HSE06@PBE run on ordered CdSe0.5Te0.5 (P3m1, No. 156), (0001) in-plane biaxial strain of +1.6% finished: calculated minimum direct band gap = 0.839 eV